First-principles data

transition-state theory on rev-vdW-DF2//r2SCAN+rVV10 predicts that the reaction [C4H9S]* + MoCl5 → Cl* + [C4H9S]MoCl4 at a full inhibitor layer of butanethiol (bound by BuSH → C4H9S* + ½ H2; 5.7 per nm²), less one molecule per cell, on bare Ru(0001) slab (1.57 nm² slab cell, gas phase at 10 Pa) (remark: not checked against measurements; from a constrained structure, not a true saddle; the adsorbed precursor is ionized, so this holds only at about one per cell; the top may be a constrained point on the way into the layer; with estimated vibrations) has a base-10 logarithm of the unimolecular rate constant from the adsorbed state in s⁻¹ at 400 °C of 7.3.
r2SCAN predicts that Br_{i} migration in copper dialuminide (CuAl2) (I4/mcm) (at the highest saddle for diffusion along [001], Br next to 5 Al, host Al displaced off the lattice sites) has a lower local-mode energy ħω_⊥ of bromine transverse to the path (frozen host) of 13 meV and a ħω of Br (stiffer of two modes perpendicular to the path, fixed host) of 26 meV.
rev-vdW-DF2//r2SCAN+rVV10 gives the reaction O-H* + O-SiMe2(NMe2)* → (O)2SiMe2* + HNMe2 (later ligand exchange; following O-H* + SiMe2(NMe2)2 → O-SiMe2(NMe2)* + HNMe2; the grafted Si is bonded to one O of the surface) on OH-covered a-InGaZnO4 with 6.9 OH nm⁻² (1.16 nm² simulation cell) (remark: not checked against measurements; may be largely strain; one patch of a glass that a learned potential made; other bonds change too) an energy of reaction to the separated products of 1.08 eV, a reaction energy ΔE before by-product desorption, products adsorbed of 0.87 eV and an E_des of the gaseous product of 0.20 eV.
PBEsol on r2SCAN+rVV10 geometries predicts that perovskite SrTiO3:Ba (1 Ba_Sr per 4 f.u.) (pseudomorphic (001) layer, equibiaxial strain -1%, crystal symmetry P4mm, pseudocubic axis convention a ≤ b) (remark: not checked against measurements; for one orientation of the dopants) has an average BEC of Ba along a of 2.75 e, a mean Born charge of barium in the b direction of 2.75 e, a site-averaged BEC of Ba along c of 2.78 e, an average BEC of Sr along a of 2.56 e, a mean Born charge of strontium in the b direction of 2.56 e and a site-averaged BEC of Sr along c of 2.60 e.
ωB97M-V//PBE0-D3(BJ) predicts that the gas-phase reaction GaEt3(NHMe2) → GaEt3 + HNMe2 (remark: this method missed its lab check) has a bond strength as the dissociation enthalpy at T = 298 K of 86.0 kJ mol⁻¹, a free energy change ΔG for the reaction at 298 K, 1 bar of 35 kJ mol⁻¹, a free energy change ΔG for the reaction at 500 K, 1 bar of 0.0 kJ mol⁻¹ and a free energy change ΔG for the reaction at 700 K, 1 bar of -34 kJ mol⁻¹.
PBE0-D3(BJ)//ωB97X-D3(BJ) gives the gas-phase ion-pair formation e⁻ + Hf(OH) → Hf⁺ + OH⁻ + e⁻ (remark: not checked against measurements; an atom's spin-orbit lowering may be too small) a thermochemical threshold E_th(0 K) of 10.55 eV.
PBEsol ΔSCF on r2SCAN+rVV10 geometries gives a Ga atom (in a molecule with no bond to the surface; bonded to 3 C) of intact adsorbed GaEt3 on amorphous SiO2 with 4.1 OH per nm² (coverage 0.69 per nm²) (remark: not checked against measurements; one small patch, and a learned potential made the glass; the surface is metastable, as it has a lower form) a core-level Ga 2p3/2 binding-energy shift (relative to Ga bonded to 3 C in gaseous GaEt3) of -1.48 eV.
ωB97M-V//ωB97X-D3(BJ) predicts that the gas-phase ion-pair dissociation e⁻ + Hf(GeH3)Cl3 → Hf(GeH3)Cl2⁺ + Cl⁻ + e⁻ (remark: not checked against measurements) has a thermochemical threshold E_th(0 K) of 9.21 eV.
rev-vdW-DF2 gives the reaction PH* → H* + P* on Si-terminated tetragonal MoSi2(112) (remark: the surface itself rearranges; the barrier may be too low, as DFT didn't follow the whole path) a d(P–H) at the transition state for the bond being cleaved of 1.91 Å, a transition-state imaginary-mode wavenumber with immobile slab atoms, sign dropped of 513 1/cm, a q_Bader(ads) at the TS of -1.19 e and a ZPE difference between transition state and initial state of -0.09 eV.
r2SCAN molecular dynamics predicts that the recoil ejection of SiF3 from the surface of Si(111), with one H on each top Si atom, then modified (added HF: 2.6 per nm²) (kick along the outward normal to the group SiF3 as a whole, which has 1 Si-Si bond to the surface and whose Si lies 0.65 Å below the highest atom, 1.15 nm² cell at 0 K, one trajectory after a recoil of 5.535 eV) has a rise in potential energy 14.8 fs into the simulation of 0.67 eV, a rise in potential energy 31.3 fs into the simulation of 1.54 eV, a rise in potential energy 50.8 fs into the simulation of 2.39 eV, a rise in potential energy 73.3 fs into the simulation of 3.24 eV and a rise in potential energy 103.3 fs into the simulation of 4.24 eV.
r2SCAN+rVV10 gives Cd-doped monoclinic Hf0.5Zr0.5O2 (P21/c) with Cd on 9.38% of cation sites and charge-compensating vacancies on 4.69% of O sites (zero pressure, one Zr15Hf14Cd3O61 SQS) an O effective coordination number of 3.4 and a mean O bond length of 2.133 Å.
r2SCAN+rVV10 with PBEsol's Born charges and ε∞ gives Sn-substituted anatase TiO2 (1 Sn on Ti sites per 8 formula units) ((101) film at -2% biaxial strain, space group Cm, the ideal anatase cell's axes, single domain at 0 K and fixed strain) (remark: this method missed its lab check) an average total (electronic + ionic) dielectric constant of 39.4, a static dielectric constant perpendicular to the film of 58.4, a static ε_r (E ∥ a) of 57.8, a static permittivity in the b direction of 37.6 and a static permittivity parallel to the c axis of 22.8.
rev-vdW-DF2 predicts that BO* → B* + O* on Ni/Si-terminated NiSi(111) (remark: the barrier may be too low, as DFT didn't follow the whole path) has a d(B–O) at the transition state for the bond being cleaved of 2.79 Å, a transition-state imaginary-mode wavenumber with immobile slab atoms, sign dropped of 36 1/cm, a q_Bader(ads) at the TS of -2.16 e and a ZPE difference between transition state and initial state of -0.03 eV.
PBE0-D3(BJ)//ωB97X-D3(BJ) gives the gas-phase dissociative electron attachment e⁻ + Sb(OMe)2 → Sb(OMe) + OCH3⁻ (remark: not checked against measurements) a thermochemical threshold E_th(0 K) of 1.32 eV.
ωB97M-V//ωB97X-D3(BJ) gives gaseous WF3 (name: tungsten trifluoride) (remark: not checked against measurements; a ground state's spin is unsure) a vertical ionization potential of 9.07 eV, an electron affinity (vertical) of 1.23 eV and an adiabatic electron affinity of 1.26 eV.
RPBE on r2SCAN+rVV10 geometries gives one Pb atom on free-standing graphene with a six-atom hole (one ring) (remark: the same calculation in r2SCAN+rVV10 missed its lab check) a depth of the deepest binding site below the free-atom energy (positive if bound) of 5.00 eV, a saddle-point energy for passing through, measured from the free-atom limit of -4.98 eV, a ΔE at the most stable site, relative to an adatom on the defect-free sheet of -5.02 eV and a saddle-point energy for permeation through the sheet, relative to an adatom on the pristine sheet of -5.01 eV.